Calculated properties

D022-TiGa3 | AM05 | density of states within about 0.2 eV of the Fermi energy 0.375 states/eV per atom
Sc2In2GaN5 (space group R3m), +1.5% biaxial strain in (0001), no Poisson relaxation | BLYP | reciprocal of the direction-averaged inverse hole effective mass 0.675 m_0 | energy relative to the unstrained structure 6.806 meV per atom | mean biaxial stress (tension positive) 5.694 GPa
MgS2 (space group R-3m), C2/m before relaxation | r2SCAN meta-GGA | low-frequency dielectric constant 8.3
Ba3ZrSn2O9 (space group P4/mmm) | GGA-PBEsol | minimum optical phonon frequency ω_min at the Γ point (imaginary modes negative) 74.78 cm^-1 | one-third of the trace of the high-frequency dielectric tensor 4.835 | polarization-averaged long-wavelength refractive index 2.199